First-principles data

Crystal & Symmetry & Case & Theory & Remark & Result \\
\hline
NbWRuC3 & Cm, #8 & - & r2SCAN meta-GGA & - & mean distance between the ruthenium site and the 6 closest atoms 2.204 Å \\
Hf2TiC3 & I4/mmm & on the lattice of Hf2ZrC3 & DFT (PBEsol) & - & electrical resistivity at 300 K 30.1 uOhm cm \\
Al2Se5 & I4/m & - & r2SCAN meta-GGA & - & calculated smallest direct gap 2.124 eV \\
alpha-ThSi2-type LaSi$_2$ & - & - & DFT (PBEsol) & - & ρλ figure of merit for c-axis transport 11.63 10⁻¹⁶ Ω m² \\
B$_2$InMn$_2$ & Cmmm & - & HSE06 hybrid DFT & - & electronic DOS in a window of about ±0.2 eV centered on the Fermi energy 0.208 states/eV per atom \\
Ge$_2$PbSnTe$_6$ & P312 & - & r2SCAN+rVV10 & doubtful: the cell and its end members may not have kept one structure & E$_{mix}$ (ref. SnGeTe$_3$ and PbGeTe$_3$, both P-31m) -15.67 meV per atom \\
HgLi$_2$MgN$_2$ & R3m & - & r2SCAN meta-GGA & - & average volume per atom 11.7 Å3/atom \\
GaIr$_2$Pd & P4/mmm & at the lattice parameters of Ir$_2$NiGa & DFT (PBEsol) & - & mean NN distance 2.561 Å; mean distance between the palladium site and the 8 closest atoms 2.561 Å \\
V3Cu & Cmmm & - & HSEsol & - & electronic DOS in a window of about ±0.2 eV centered on the Fermi energy 0.624 states/eV per atom; mean Fermi velocity ⟨v$_F$⟩ 4.459 10⁵ m/s \\
ilmenite-type NaNbO3 & R-3 & - & SOGGA11 & without LO-TO splitting & highest phonon wavenumber at q = 0 (without LO–TO splitting) 783 1/cm \\
NbSiW & Pmmn & - & HSE06 hybrid DFT & doubtful: it includes the strain energy of another functional's geometry & formation energy -0.43 eV/atom \\
Se$_3$TeZn$_4$ & Cm & - & evGW0@r2SCAN & - & calculated band gap 2.31 eV \\
Ga$_3$GeIr$_4$ & P4/mmm & - & vdW-DF-C09 & - & electronic DOS in a window of about ±0.2 eV centered on the Fermi energy 0.326 states/eV per atom \\
AgN2P & #122 & at a pressure of 16 GPa & BLYP & - & ε$_s$ 10.9 \\
In3AlAs3P & R3m & - & DFT (PBEsol) & - & formation energy -0.25 eV/atom \\
Ge$_4$HfNb$_3$Ta$_4$ & Amm2 & - & DFT (PBEsol) & doubtful: the cell and its end members may not have kept one structure & E$_{mix}$ (ref. HfTaGe and NbTaGe, both I4/mmm) -5.205 meV per atom \\
Ni$_5$Pb & Cmmm & - & vdW-DF-cx+SOC & - & electronic DOS in a window of about ±0.2 eV centered on the Fermi energy 1.512 states/eV per atom; largest atomic spin magnetic moment 0.147 μB; maximum absolute local orbital moment 0.015 μB \\
AlGaMg$_6$ & P4/mmm & - & HSE06 hybrid DFT & - & calculated band gap 0.00 eV \\
Ti4SeS & P-6m2 & - & DFT (PBEsol) & - & ρλ figure of merit for c-axis transport 197.3 10⁻¹⁶ Ω m²; Poisson's ratio from the Hill-averaged bulk and shear moduli 0.259; longitudinal wave speed c$_L$ in a polycrystal 6.660 km/s; transverse acoustic velocity v$_T$ in polycrystalline form 3.800 km/s; Debye temperature from elastic constants 496.7 K \\
LaNi4Ge & Cmmm & - & PET-OMat-S (machine-learned potential) & - & average volume per atom 14.8 Å3/atom \\
S$_2$Sc$_3$Se & Immm & - & HSE06 hybrid DFT & - & formation energy -1.93 eV/atom \\
BrF$_2$K & R-3m & - & AM05 & - & formation energy -1.78 eV/atom \\
K$_2$O & P4$_2$/mnm & - & DFT (PBEsol) & without LO-TO splitting & highest phonon wavenumber at q = 0 (without LO–TO splitting) 271 1/cm \\
In$_8$Ni$_3$Pd & Pm-3m & - & DFT (PBEsol) & - & lowest zone-center optical phonon frequency (negative if imaginary) 75.23 1/cm \\
Ge$_2$Mg$_2$O$_8$Sn & C2/m & - & r2SCAN+D3(BJ)-ATM & doubtful: it includes the strain energy of another functional's geometry & formation energy -2.18 eV/atom \\
AsCo$_2$Ni$_2$P & Imma & - & r2SCAN+rVV10 & - & formation energy -0.32 eV/atom \\
GeMoSi & P3$_2$12 & biaxially strained by +0.75% in the (0001) plane & r2SCAN meta-GGA & without LO-TO splitting & highest phonon wavenumber at q = 0 (without LO–TO splitting) 357 1/cm \\
AsNiSc$_2$ & Amm2 & - & DFT (PBEsol) & without LO-TO splitting & highest phonon wavenumber at q = 0 (without LO–TO splitting) 264 1/cm \\
Hf3TiRh4Bi4 & P-43m & - & PET-OMat-S (machine-learned potential) & - & bulk modulus K 136 GPa \\
As$_2$TiZr & P-3m1 & - & PET-OMat-S (machine-learned potential) & - & isotropic shear modulus μ (Hill approximation) 42.78 GPa; Young's modulus (Voigt–Reuss–Hill average) 113.5 GPa; single-crystal elastic constant C11 160.9 GPa; single-crystal elastic constant C12 66.97 GPa; single-crystal elastic constant C13 90.73 GPa; single-crystal elastic constant C33 166.8 GPa \\
Ba4PtP & P2/m & -1% biaxial strain in the (010) plane & MACE-MPA-0 (machine-learned potential) & - & average volume per atom 48.1 Å3/atom \\
CrO$_3$Pr & R-3c & - & SCAN+rVV10 & - & formation energy -3.25 eV/atom \\